formula & symmetry & case & method & remark & result \\
\hline
PtNi3Ge2Si2 & No. 6 & - & DFT (LDA) & - & density of states within about 0.2 eV of the Fermi level 0.297 states/eV per atom \\
PbSi3C2Ge2 & No. 156 & - & DFT-r2SCAN & doubtful: the k-mesh, or the interpolation on it, may be too coarse & density of states within about 0.2 eV of the Fermi level 0.153 states/eV per atom \\
BaSrGa8 & C2/m & +2% uniaxial strain along [100], other dimensions held & SCAN & - & density of states within about 0.2 eV of the Fermi level 0.235 states/eV per atom \\
CuS & No. 186 & - & DFT-PBE & - & density of states within about 0.2 eV of the Fermi level 0.855 states/eV per atom \\
RhAgCu4 & No. 166 & - & DFT-PBEsol & doubtful & density of states within about 0.2 eV of the Fermi level 0.704 states/eV per atom \\
IrPtSi2 & P21/m & - & revTPSS & - & density of states within about 0.2 eV of the Fermi level 0.133 states/eV per atom \\
L12 ZrIr3 & Pm-3m & - & optB88-vdW & - & density of states within about 0.2 eV of the Fermi level 0.711 states/eV per atom; mean Fermi velocity 5.115 10⁵ m/s \\
HfPd & Pm-3m & - & BLYP & - & density of states within about 0.2 eV of the Fermi level 0.939 states/eV per atom; mean Fermi velocity 5.391 10⁵ m/s \\
HAsSe3 & R-3 & on the lattice of HAsS3 & RPBE+D3 & - & density of states within about 0.2 eV of the Fermi level 0.413 states/eV per atom \\
MnVSb2Br2 & No. 6 & - & MS2 & doubtful & density of states within about 0.2 eV of the Fermi level 0.541 states/eV per atom; spin polarisation near the Fermi level 20.98 % \\
LiMg & No. 187 & (10-10)-plane biaxial strain: +0.75% & DFT-PBE & - & density of states within about 0.2 eV of the Fermi level 0.484 states/eV per atom; mean Fermi velocity 8.249 10⁵ m/s; energy relative to the unstrained cell 0.231 meV/atom; mean in-plane stress, positive in tension 0.281 GPa \\
Ba2BiTaO6 & No. 123 & - & DFT-PBE & - & density of states within about 0.2 eV of the Fermi level 0.105 states/eV per atom \\